Computed values

| formula | symmetry | theory | result |
|---|---|---|---|
| CaIrAs | P213 | r²SCAN | field gradient Vzz (Ca) 1.23 ×10²¹ V/m²; field gradient's asymmetry (Ca) 0.00; quadrupole coupling size (Ca) 1.22 MHz; highest NQR line (Ca) 0.261 MHz; field gradient Vzz (As) 7.18 ×10²¹ V/m²; field gradient's asymmetry (As) 0.00 |
| hollandite KRu4O8 | - | r²SCAN | interband ε2 (3 eV) 2.7; interband ε2 (5 eV) 4.6 |
| Cr2MnPd9 | P4/mmm | r²SCAN | largest spin moment within a sphere 4.26 μB |
| NaCa2Cl5 | Cmcm | r2SCAN+rVV10 | nearest neighbours (Ca–Cl) 2.65 Å; nearest neighbours (Na–Cl) 2.70 Å |
| NH4In(HPO3)2 | P63mc | r2SCAN+rVV10 | density 2.90 g/cm³ |
| MnZrSe3 | C2/m | r²SCAN | energy above hull 85 meV/atom; cohesive energy 4.54 eV/atom; density 5.20 g/cm³ |
| Sr3Ag2 | P4/mbm | r²SCAN | absorption of a small sphere in water (400 to 700 nm) 48 μm²/μm³; absorption of a small sphere in water (700 to 1350 nm) 5.7 μm²/μm³ |
| β-iron(II) selenide | P4/nmm | r2SCAN+rVV10 | electron mass (in the ab plane) 2.1 m_e; electron mass (along c) 3.7 m_e |